r2SCAN gives AlCo (Pm3̄m) (one-dimensional strain normal to (111), laterally clamped) (remark: run without spin, though a magnetic state lies lower at the highest stress) a minimum eigenvalue of the acoustic tensor at 21% tensile strain of 17.0 GPa.
harmonic transition-state theory on r²SCAN+rVV10//rev-vdW-DF2 gives CoCl₂* decomposition to CoCl* + Cl* over Co/Si-terminated CoSi(100) with 13.7 atoms/nm² of predeposited silicon (lateral cell area: 1.17 nm²) (remark: the same calculation in rev-vdW-DF2 missed its lab check on clean surfaces' barriers; the surface itself rearranges; the layer rearranges into a higher form than its reference, and a lower one may exist; the saddle has no imaginary mode on a rigid slab; the slab's lower magnetic state isn't used) a base-10 logarithm of the per-site reverse rate constant in s⁻¹ at 300 °C and unit coverages of 3.9.